DFT results

## CoNi3Si4 (R3), +2% uniaxial strain along [0001]
PET-MAD-S 1.6 (machine-learned potential) results
energy relative to the unstrained cell: 1.493 meV/atom
uniaxial stress, positive in tension: 2.130 GPa

## MoSeTe (P-3m1), +1% biaxial strain in the (0001) plane
PBE+D3(BJ) results
energy relative to the unstrained cell: 2.343 meV/atom
mean in-plane stress, positive in tension: 1.790 GPa

## LiAlO2 (P41212), +0.8% biaxial strain in the (001) plane
rigid-ion Morse (force field) results
energy relative to the unstrained cell: 0.427 meV/atom
mean in-plane stress, positive in tension: 0.873 GPa

## tetragonal BTO, +1% [001] uniaxial strain, lateral dimensions fixed
PBEsol results
energy relative to the unstrained cell: 0.367 meV/atom
uniaxial stress, positive in tension: 1.264 GPa

## Mg2OsH6 (Fm-3m), +1% biaxial strain in the (111) plane
PW91 results
energy relative to the unstrained cell: 0.588 meV/atom
mean in-plane stress, positive in tension: 1.617 GPa

## hafnium mononitride (P63/mmc, hexagonal), +2.4% [0001] uniaxial strain, lateral dimensions fixed
PET-OMAD-S (machine-learned potential) results
energy relative to the unstrained cell: 8.506 meV/atom
uniaxial stress, positive in tension: 9.662 GPa

## Cs6OCl4 (R-3c, rhombohedral), +2% isotropic strain within the (0001) plane
PBE results
energy relative to the unstrained cell: 1.921 meV/atom
mean in-plane stress, positive in tension: 0.373 GPa

## cesium hexaiodostannate double perovskite, -0.75% uniaxial deformation along [111]
PET-OMat-S (machine-learned potential) results
energy relative to the unstrained cell: 0.085 meV/atom
uniaxial stress, positive in tension: -0.078 GPa